a Σ9(221) grain boundary in Mo with its roomy atom taken out by r2SCAN (on a learned potential's structure, mesh ang: 32) => segregation energy normalised per defect -0.566 eV, E_GB 3.644 J/m2
a Σ27(115) grain boundary in Ir, second form, with H for its tight atom by r2SCAN (on a learned potential's structure, mesh ang: 32) => segregation energy normalised per defect -0.62 eV, E_GB 1.35 J/m2
a Σ11(113) grain boundary in Ir with O in hole 1 by r2SCAN => segregation energy normalised per defect -1.54 eV, E_GB -1.41 J/m2, GB expansion e_GB 0.895 angstrom, RA product 0.822 fΩ m²
2-fold Cu Σ19(331) GB supercell with S_Cu at the loose site by r2SCAN (on a learned potential's structure, mesh ang: 32) => segregation energy normalised per defect -0.74 eV, E_GB 0.51 J/m2